H/Si(001)-(2×1) (fully covered apart from the reacting sites), band of the Ge-H stretch of GeH bonded to Ge and two Si (one mode per cell) at the reacting site after the step GeH4(g) → GeH3* + H* (at the two atoms of one dimer (bare Ge and bare Ge)), A_cell = 2.4 nm² / r²SCAN+rVV10 (remark: the product may have lower forms) / d_avg of the bonds involved in the stretching mode: 1.540 Å / Cartesian interatomic force constant along the bond: 15.0 eV/Å²
NH2/NH-terminated β-Si3N4(0001) (6.0 NH2 nm⁻², 6.0 NH nm⁻²), band of the Si-N stretch of NH2 bonded to Si (mixed with the motion of the slab's own bonds; one mode per cell) at the reacting site before the step N-H* + SiMe3Cl → N-SiMe3* + HCl, A_cell = 1.5 nm² / rev-vdW-DF2 / d_avg of the bonds involved in the stretching mode: 1.741 Å
amorphous SiO2 with 4.1 OH per nm², band of the O-H stretch of OH bonded to Si (one mode per cell) at the reacting site before the step O-H* + SiMe3(OEt) → O-SiMe3* + EtOH, 1.5 nm² cell / PBEsol (remark: one small patch, and a learned potential made the glass) / d_avg of the bonds involved in the stretching mode: 0.971 Å
bare Mo(110) surface, band of the symmetric C-H stretch of CH3 bonded to C (one mode per cell) at the reacting site after the step EtSH → SEt* + H* (EtSH dissociates at a bond to H), A_cell = 1.1 nm² / PBEsol (remark: the product may have lower forms) / d_avg of the bonds involved in the stretching mode: 1.103 Å
bare Ru(0001) surface, band of the C-H stretch of CH3 bonded to three Ru (one mode per cell) at the reacting site before the step Me* + H* → CH4 (earlier: CH4 dissociates at a bond to H), A_cell = 1.0 nm² / PBEsol / d_avg of the bonds involved in the stretching mode: 1.119 Å
clean GaN(0001)-2×2 with Ga adatoms, band of the Ga-O stretch of OH bonded to Ga (one mode per cell) at the reacting site after the step H2O(g) → OH* + H* (at an adatom and the nearest rest atom (bare Ga and bare Ga)), A_cell = 1.0 nm² / r²SCAN+rVV10 (remark: the product may have lower forms) / d_avg of the bonds involved in the stretching mode: 1.819 Å / Cartesian interatomic force constant along the bond: 17.2 eV/Å²
hydroxylated α-Al2O3(0001) (15.3 bridging OH/nm²), band of the Mo-F stretch of F bonded to Mo (mixed with the bend of OH bonded to two Al; the higher in wavenumber of 2 such; one mode per cell) at the reacting site before the step O-H* + O-MoF5* → (O)2MoF4* + HF (earlier: MoF6 binds at O-H and loses F as HF), A_cell = 1.4 nm² / rev-vdW-DF2 / d_avg of the bonds involved in the stretching mode: 1.880 Å
H-covered Ge(111) surface, band of the symmetric As-H stretch of AsH2 bonded to Ge (one mode per cell) at the reacting site after the step AsH3(g) + H* → AsH2* + H2(g) (at a surface Ge atom), A_cell = 1.2 nm² / PBEsol (remark: the product may have lower forms) / d_avg of the bonds involved in the stretching mode: 1.534 Å
hydroxylated bixbyite In2O3(111), with 3.4 bridging OH per nm², band of the Mo-Cl stretch of Cl bonded to Mo (mixed with the skeletal bend at Mo bonded to Cl and three O; one mode per cell) at the reacting site after the step O-H* + MoO2Cl2 → O-MoO2Cl* + HCl, 1.8 nm² cell / r²SCAN+rVV10 (remark: the product may have lower forms) / d_avg of the bonds involved in the stretching mode: 2.264 Å / Cartesian interatomic force constant along the bond: 16.4 eV/Å² / relative contribution of the named vibration to the band: 70 %
hydroxylated m-HfO2(-111) with 2.3 terminal and 2.3 bridging OH groups per nm², band of the O-H stretch of hydrogen-bonded OH bonded to two Hf (one mode per cell) at the reacting site after the step O-H* + HfBr4 → O-HfBr3* + HBr, A_cell = 1.3 nm² / PBEsol (remark: the product may have lower forms) / d_avg of the bonds involved in the stretching mode: 1.039 Å